HSE06 ΔSCF on r2SCAN+rVV10 geometries predicts that an O atom (in CH3O3Zn; bonded to C, O and Zn) of the adsorbed product of the step O-ZnMe* + O3 → O-Zn(OOOMe)* (earlier: ZnMe2 binds at O-H and loses Me as CH4) on (101) surface of α-cristobalite SiO2 with a single-silanol density of 4.9 nm⁻² (coverage 0.61 × 10¹⁴ cm⁻²) (remark: its lab check passed, but had no case like this; the product may have lower forms; less sure, as electrons probably drifted into a level that the hole pulls down) has a core-level O 1s binding energy (from the vacuum level of the adsorbate-free surface, calibrated to one measured line) of 539.89 eV and a core-level O 1s binding-energy shift (relative to the substrate's own line) of 1.94 eV.

HSE06 ΔSCF on r2SCAN+rVV10 geometries predicts that an O atom (in C6H14O3V; bonded to V; accepting an H bond from O) of the adsorbed product of the step O-H* + VO(OiPr)3 → O-VO(OiPr)2* + iPrOH on hydroxylated α-Al2O3(0001), with 15.3 bridging OH per nm² (coverage 0.73 per nm²) (remark: its lab check passed, but had no case like this; the product may have lower forms; less sure, as electrons probably drifted into a level that the hole pulls down) has a core-level O 1s binding energy (from the vacuum level of the adsorbate-free surface, calibrated to one measured line) of 535.37 eV and a core-level O 1s binding-energy shift (relative to the substrate's own line) of 1.22 eV.

r2SCAN ΔSCF on r2SCAN+rVV10 geometries predicts that a surface O atom (bonded to H and Hf, and to Hf of the adsorbate; donating an H bond to O; 0.9 Å below the adsorbate-free surface's top heavy atom) beside the adsorbed product of the step O-H* + O-Hf(NEtMe)3* → (O)2Hf(NEtMe)2* + HNEtMe (earlier: Hf(NEtMe)4 binds at O-H and loses NEtMe as HNEtMe) on OH-terminated amorphous HfO2 (6.7 OH nm⁻²) (coverage 0.84 × 10¹⁴ cm⁻²) (remark: its lab check passed, but had no case like this; one small patch, and a learned potential made the glass; the product may have lower forms) has a core-level O 1s binding energy (from the vacuum level of the adsorbate-free surface, calibrated to one measured line) of 536.23 eV, a core-level O 1s binding-energy shift (relative to the substrate's own line) of 1.88 eV, an initial-state part of the O 1s shift (relative to the substrate's own line) of 0.99 eV and a final-state (screening) part of the O 1s shift (relative to the substrate's own line) of 0.89 eV.

RPBE ΔSCF on r2SCAN+rVV10 geometries predicts that a surface O atom (bonded to 3 W, and to Hf of the adsorbate; 0.1 Å above the adsorbate-free surface's top heavy atom; one of 2 alike) beside the adsorbed product of the step Hf(NMe2)4 → Hf(NMe2)3* + NMe2* on W(110)-(2×1)-O (θ = 1/2, 3-fold hollow sites) (coverage 0.88 × 10¹⁴ cm⁻²) (remark: its lab check passed, but had no case like this; the product may have lower forms) has a core-level O 1s binding energy (from the Fermi level, calibrated to one measured line) of 531.13 eV.

HSE06 ΔSCF on r2SCAN+rVV10 geometries predicts that a surface O atom (bonded to H and 2 Ga; donating an H bond to O; 0.1 Å below the adsorbate-free surface's top heavy atom; one of 2 alike) beside reacted H2O2 (split into O2 (on Ga) and 2 × H (on O)) on bare (010) face of beta-Ga2O3 (coverage 0.73 × 10¹⁴ cm⁻²) (remark: its lab check passed, but had no case like this; the surface is metastable, as it has a lower form; other products may be lower) has a core-level O 1s binding energy (from the vacuum level of the adsorbate-free surface, calibrated to one measured line) of 537.67 eV and a core-level O 1s binding-energy shift (relative to the substrate's own line) of 1.38 eV.

r2SCAN ΔSCF on r2SCAN+rVV10 geometries predicts that an O atom (in C2H5O; bonded to C, and to Si of the surface) of reacted EtOH (split into C2H5O (on Si) and H (on C)) on clean hexagonal 4H-SiC(11-20) (coverage 0.93 × 10¹⁴ cm⁻²) (remark: other products may be lower) has a core-level O 1s binding energy (from the vacuum level of the adsorbate-free surface, calibrated to one measured line) of 536.50 eV.

HSE06 ΔSCF on r2SCAN+rVV10 geometries gives a surface O atom (bonded to H and 2 Ti; level with the adsorbate-free surface's top heavy atom) beside reacted hexafluoroacetylacetone (enol) (split into C5HF6O2 (on Ti) and H (on O)) on pristine rutile TiO2(110) (coverage 0.87 × 10¹⁴ cm⁻²) (remark: its lab check passed, but had no case like this; other products may be lower) a core-level O 1s binding energy (from the vacuum level of the adsorbate-free surface, calibrated to one measured line) of 537.38 eV and a core-level O 1s binding-energy shift (relative to the substrate's own line) of 1.24 eV.

PBEsol ΔSCF on r2SCAN+rVV10 geometries predicts that a surface O atom (bonded to Cu, and to C and Al of the adsorbate; 1.2 Å above the adsorbate-free surface's top heavy atom) beside reacted AlEt3 (split into C4H10Al (on Cu and O) and C2H5O (with O from the slab, with no bond to the surface)) on bare Cu2O(111) surface (coverage 0.81 × 10¹⁴ cm⁻²) (remark: its lab check passed, but had no case like this; another termination may be more stable; the surface is metastable, as it has a lower form; other products may be lower) has a core-level O 1s binding energy (from the vacuum level of the adsorbate-free surface, calibrated to one measured line) of 537.22 eV and a core-level O 1s binding-energy shift (relative to the substrate's own line) of 1.21 eV.